Calculated properties

compound, symmetry, system, functional, mean radial shift ⟨Δr⟩ of the defect's first neighbours (negative if inward) [angstrom], greatest distance moved by any host atom [angstrom]
La4Au2Ag3, P-3m1, "neutral Au-on-La antisite (7-fold site), 36-atom cell", PBEsol, 0.008, 0.463
YZnRhGe₂, I4̄m2, "neutral vacancy on the Zn sublattice, 25 atoms per supercell", r2SCAN, -0.377, 0.377
LiSc₂NbN₄, Fmm2, "neutral Sc-on-Li antisite, 32 atoms per supercell", r2SCAN, -0.052, 0.361
SnGeSe₂, Cm, "neutral vacancy on the Se sublattice (site 3 of 8), 48 atoms per supercell", PBEsol, -0.083, 0.316
Na₂LiScCl₆, R3, "neutral vacancy on the Na sublattice (site 2 of 2), 40 atoms per supercell", r2SCAN, 0.038, 0.101
ScNi2Zn10, P-1, "neutral Zn vacancy (site 5 of 6), 26-atom cell", r2SCAN, -0.025, 0.266
In3Al2As5, C2/m, "neutral As vacancy (site 2 of 3), 30-atom cell", r2SCAN, 0.233, 0.302
Ta₃Ru₄Cu, Pmmm, "neutral vacancy on the Ru sublattice (next to 2 Cu, 6 Ru and 6 Ta), 32 atoms per supercell", r2SCAN, -0.035, 0.091
MgAu₅As, P4/mmm, "neutral vacancy on the As sublattice, 28 atoms per supercell", r2SCAN, -0.122, 0.133
SrAg₂SeTe, P3m1, "neutral Se-on-Ag antisite (next to 3 Ag, 3 Se and 1 Te), 30 atoms per supercell", r2SCAN, 0.127, 0.754
Zn₆SeTe₅, Cm, "neutral vacancy on the Te sublattice (site 5 of 5), 36 atoms per supercell", r2SCAN, -0.106, 0.889
Sn₃Ge₇Si₂, Cm, "neutral vacancy on the Ge sublattice (site 2 of 7), 36 atoms per supercell", r2SCAN, -0.582, 2.125
TaSn₃S₈, P2/m, "neutral vacancy on the S sublattice (site 4 of 4), 24 atoms per supercell", r2SCAN+D3(BJ), -0.029, 0.368
TaPd₆Te, P4/mmm, "neutral Pd-on-Te antisite, 32 atoms per supercell", r2SCAN, -0.041, 0.060
Sn₃Si₁₃, R3m, "neutral vacancy on the Sn sublattice (site 2 of 3), 48 atoms per supercell", r2SCAN, -0.570, 0.725
SrCaNI, P6̄m2, "neutral vacancy on the N sublattice, 32 atoms per supercell", r2SCAN, 0.181, 0.196
Ca₄Au₃Sb, I4/mmm, "neutral Sb-on-Au antisite (8-fold site), 32 atoms per supercell", r2SCAN, 0.043, 0.210
Ti₁₀PtSb₅, I422, "neutral vacancy on the Ti sublattice (6-fold site), 32 atoms per supercell", r2SCAN, -0.121, 0.190
Ta₅Al₃, Fmmm, "neutral vacancy on the Ta sublattice (11-fold site), 32 atoms per supercell", r2SCAN, -0.065, 0.565
Al₆AsSb₅, Cm, "neutral As-on-Sb antisite (site 5 of 5), 48 atoms per supercell", HSE06, -0.146, 0.153
LaRuPd₂Al₄, R3̄m, "neutral Al-on-Ru antisite, 32 atoms per supercell", r2SCAN, 0.101, 0.122
Ru₃Te₈, R3̄, "neutral vacancy on the Ru sublattice, 33 atoms per supercell", r2SCAN, 0.089, 0.523
ScBiO₃, P1̄, "neutral vacancy on the O sublattice (next to 1 Bi and 1 Sc), 30 atoms per supercell", r2SCAN, 0.037, 0.545
Zn₇S₆Se, R3m, "neutral vacancy on the Zn sublattice (site 2 of 7), 42 atoms per supercell", r2SCAN, -0.021, 0.116